Simulation summary

HISS predicts that Ca₂AgAuPb₄ (#115) (remark: doubtful: it includes the strain energy of another functional's geometry) has a mixing enthalpy with respect to P4/nmm CaAgPb₂ and P4/nmm CaAuPb₂ of -5.025 meV per atom. HISS predicts that Ca₄AgAu₃Pb₈ (#121) (remark: doubtful: it includes the strain energy of another functional's geometry) has a mixing enthalpy with respect to P4/nmm CaAgPb₂ and P4/nmm CaAuPb₂ of -2.157 meV per atom.